Co1 Fe3 Hf4 in P4/mmm by PBEsol+SOC → net magnetic moment μ 0.08 Bohr magnetons per atom
Au1 Cu1 Fe2 O4 in P-6m2 by PBEsol+SOC → net magnetic moment μ 1.05 Bohr magnetons per atom
BaLaFeTaO6 in Cm by r²SCAN → net magnetic moment μ 0.40 Bohr magnetons per atom
Ag1 Cr4 Hg1 Se8 in F-43m, parallel spins by LDA → net magnetic moment μ 0.79 Bohr magnetons per atom
B2 Co9 Ge4 in I-42m, +3% strain applied along the [001] axis by r²SCAN → net magnetic moment μ 0.48 Bohr magnetons per atom
ZnV2O4 in I41/amd, +1% biaxial strain in the (100) plane by r²SCAN → net magnetic moment μ 0.00 Bohr magnetons per atom
Ag3 Pt4 Rh1 in P3m1 by MS-B86bl → net magnetic moment μ 0.11 Bohr magnetons per atom
Ni1 O3 Pt3 S5 Sr1 in Cm by BLYP → net magnetic moment μ 0.15 Bohr magnetons per atom